compound  system  method  remark  result
interstitial H near the interface of amorphous Al2O3 on amorphous InGaZnO4  5.2 Å into the amorphous Al2O3 from interface 2, bonded to 1 O at charge +1, bonded to 3 Al at charge -1  HSE06  one site in one model; one charge is only metastable; this method missed its lab check  E(+1/0) − EV, with EV of amorphous InGaZnO4 5.61 eV; Ec − E(+1/0), amorphous InGaZnO4 -2.99 eV; E(+1/0) − EV, with EV of amorphous Al2O3 5.30 eV; Ec − E(+1/0), amorphous Al2O3 0.14 eV
near-interfacial V_O in model 2 of an amorphous SiO2/InGaZnO4 bilayer, both layers amorphous  2.1 Å into the amorphous InGaZnO4 from interface 2  HSE06  one site in one model; one charge is only metastable; the glass itself may hold the carrier; a lower structure may be missing; this method missed its lab check  E(+2/0) − EV, with EV of amorphous InGaZnO4 3.41 eV
interstitial O near the interface of amorphous HfO2 on amorphous InGaZnO4  0.5 Å into the amorphous HfO2 from interface 1, bonded to 1 O + 1 Zn at charge +2, bonded to 1 Hf + 1 In + 1 Zn at charge -2  HISS  one site in one model; a metastable level in HSE06; the glass itself may hold the carrier; its depth differs with its charge; the same calculation in HSE06 missed its lab check  E(0/-1) − EV, with EV of amorphous InGaZnO4 3.09 eV